Formula & System & Functional & Remark & Result \\
\hline
α-quartz SiO2(10-10) with 7.6 vicinal silanols per nm² & etch step (*O)3Si(OH) + HF(g) + H2O(g) → (*O)2SiF(OH) + *OH + H2O(g) (HF breaking the Si-O back bond, with H2O as the proton's relay), 1.31 nm² cell & r2SCAN+rVV10 & - & vacuum-referenced energy of the slab's highest occupied state after reaction and desorption of any volatile product -8.35 eV; lowest unoccupied energy level of the slab relative to vacuum after the reaction step and removal of any gaseous product -2.05 eV; Δμ per cell along the outward normal (final minus initial surface, any gaseous product removed) -0.01 e Å \\
amorphous Ru$_{35}$Mo$_{65}$ (a-Ru$_{35}$Mo$_{65}$) & melt-quenched & DFT-PBEsol & not fully relaxed; a learned potential made the glass & density (ρ) 10.9 g cm⁻³ \\
second intermediate for oxidative attack of aqueous H$_2$O$_2$ on the Ge-Si bond of the SiGe model cluster GeH$_2$(SiH$_3$)-SiH$_3$ & 6 further explicit waters, etchant at 1 mol/L, multistep oxidation; at this point: with the bond broken and nothing in its place & B3LYP-D4/C-PCM & - & distance between the central Ge and the leaving Si 4.501 angstrom \\
rhombohedral InGaZnO$_4$ (R3m) with Sc substituting for 11.1% of the Zn (1.4×10²¹ dopants per cm³) & crystal with Ga and Zn in separate layers, periodic array of neutral dopants, at the undoped r2SCAN lattice, no spin-orbit coupling & HSE06 on r2SCAN geometries & not checked against measurements & VBM shift upon doping, with host-core alignment -0.158 eV; band-unfolding weight of the VBM state 72 %; scandium character of the valence band edge 0.4 %; doping-induced conduction band edge shift (aligned at the host cores) -0.129 eV; unfolded weight at the conduction band edge E$_c$ 99 %; atom-projected weight of Sc at the conduction band edge E$_C$ 0.7 % \\
freestanding (111) membrane of 5 cation layers taken from the rhombohedral R3 polymorph of HfO$_2$ & indexed on a 5.1 × 5.1 × 5.1 Å cell, with 2 × (O replaced by 2 F) on each face per 44 Å² cell, faces named by its polarization as cut & PBEsol on r2SCAN+rVV10 geometries & not checked against measurements; the film left that phase as it relaxed, and what it became depends on the search & slab excess energy over the bulk crystal and isolated HF and H$_2$O at 0 K, divided by the combined area of both faces -0.511 J/m2; E − E$_{ref}$ (ref.: bulk monoclinic P21/c with isolated HF and H$_2$O at 0 K) 51.9 meV per cation; E$_{vac}$(P+ face) − E$_{vac}$(P− face) 0.00 eV \\
a-InGaZnO (In:Ga:Zn = 1:2:1) & O atom (bonded to 3 Ga; 3.58 Å from the defect) at an O vacancy (charge 0; the missing O was bonded to 1 In and 2 Zn; nearest metals Zn at 1.6 Å, In at 1.6 Å, Zn at 1.9 Å, Ga at 3.4 Å and Ga at 3.6 Å) & LAK on r2SCAN geometries & such values missed their lab check; a learned potential made the glass & ¹⁷O quadrupole coupling C_Q (eQV_zz/h) 4.01 MHz \\
InAs (F-43m) with Sc on 3.12% of the In sites (5.6×10²⁰ cm⁻³) & periodic array of neutral dopants, at the undoped r2SCAN+rVV10 lattice, no spin-orbit coupling & LAK on r2SCAN geometries & the same calculation in HSE06 missed its lab check & calculated bandgap shift upon doping, measured between the host-like band edges 0.156 eV \\
gaseous PtF5 & name: platinum pentafluoride & G0W0@ωB97X-D3(BJ)//ωB97X-D3(BJ) & not checked against measurements & ionization energy of occupied level 13, counted from the highest, degenerate levels grouped 19.4 eV; ionization energy of occupied level 14, counted from the highest, degenerate levels grouped 19.5 eV; ionization energy of occupied level 15, counted from the highest, degenerate levels grouped 19.8 eV; ionization energy of occupied level 16, counted from the highest, degenerate levels grouped 36.9 eV; ionization energy of occupied level 17, counted from the highest, degenerate levels grouped 37.8 eV \\
α-alumina & niobium substitutional on aluminum, net spin 1 μB at charge +1 and 2 μB at charge 0 & r2SCAN + one-dimensional multiphonon theory with HSE06 coupling & other routes probably dominate; such values missed their lab check badly, and real capture can be far faster & electron capture cross section by direct multiphonon emission at 300 K for the defect in charge state +1 3.3e-21 cm² \\
the first transition state in the aqueous cleavage of the Si-Ge bond of Si(GeH3)(OH)2-GeH3 (a cluster model of SiGe) by F⁻ & 6 further explicit waters, etchant at 1 mol/L, associative path; at this point: Si-F forms & B3LYP-D4/C-PCM & - & distance between the central Si and the leaving Ge 2.391 angstrom; absolute value of the imaginary frequency 138 cm⁻¹; interatomic distance r(Si-F) for the developing bond 2.183 angstrom; angle of the bond being formed to the leaving-group bond 79 degrees \\
fluorinated w-ZnO(10-10), 11.9 F nm⁻² & C atom (bonded to 3 F and C; one of 2 alike) of intact adsorbed hexafluoroacetylacetone (enol), coverage 0.75 per nm² & r2SCAN+rVV10 & the surface is metastable, as it has a lower form; at best metastable, as a reacted form is lower; a bond of the surface opens & minimum bond distance r$_{min}$(C–F) 1.33 angstrom; C-F bond length (max) 1.34 angstrom; r(C-C) 1.54 angstrom; height above the topmost non-hydrogen atom of the adsorbate-free surface 1.8 angstrom \\
amorphous In-Ga-Zn oxide (In:Ga:Zn = 4:1:1) & O atom (bonded to 2 In, 1 Ga and 1 Zn; 2.96 Å from the defect) at an O vacancy with one H 3.6 Å away (charge -1; as H on metal; the missing O was bonded to 2 In, 1 Ga and 1 Zn; the metals nearest to the vacant site are Zn at 1.8 Å, In at 1.8 Å, Zn at 2.5 Å, In at 2.7 Å and In at 3.5 Å) & HSE06 on r2SCAN geometries & such values missed their lab check; a learned potential made the glass; it may ionize in a larger cell; metals trap two of the electrons, and in HSE06 such forms are almost never as stable as charge +1 & ¹⁷O quadrupole coupling C_Q (eQV_zz/h) 2.68 MHz \\
Ti(CH3)2Cp2 adsorbed on N/Ti-terminated TiN(100) & - & RPBE//rev-vdW-DF2 & the same calculation in rev-vdW-DF2 missed its lab check & chemisorption or physisorption energy (negative if bound) 0.29 eV; energy of formation from Ti(s), CH$_4$(g) and H$_2$(g) 13.62 eV \\
Zr diffusion along the coincidence interface of Cu(111) with C-terminated 3C-SiC(-1-1-1) & matched at 13:9 surface cells, rotated by 13.9°, SiC strained by -1.4% and -1.4% & RPBE & the same calculation in r2SCAN missed its lab check; an idealized interface & Arrhenius activation energy for diffusion along [-101], including any point-defect formation term 1.51 eV; Arrhenius activation energy for diffusion along [1-21], including any point-defect formation term 1.51 eV; activation energy in the easiest direction minus the bulk value 0.13 eV; activation enthalpy of s·δ·D$_{gb}$ relative to volume diffusion, lowest-energy direction -1.82 eV \\
single adatom of Co on Mo(110) with one quarter of its top-layer sites taken by Ga & - & transition-state theory on PBEsol with r2SCAN+rVV10's prefactor & not checked against measurements; the added element's arrangement is assumed & per-path rate constant for hopping in the lowest-barrier direction at 25 °C 0.033 s⁻¹; per-path rate constant for hopping in the lowest-barrier direction at 100 °C 19 s⁻¹; per-path rate constant for hopping in the lowest-barrier direction at 250 °C 26000 s⁻¹; per-path rate constant for hopping in the lowest-barrier direction at 400 °C 1.5e+06 s⁻¹ \\
t-phase ZrO$_2$ (P42/nmc) doped with 6.25% Y (cation-site basis) and 3.12% Cl (anion-site basis) & stress-free, one quasi-random Zr30Y2O62Cl2 cell & r2SCAN+rVV10 & - & ECN of Y 7.2; d$_{mean}$(Y), bond length 2.293 angstrom; ECN of Zr 6.2; d$_{mean}$(Zr), bond length 2.142 angstrom; ECN of O 3.2; d$_{mean}$(O), bond length 2.148 angstrom \\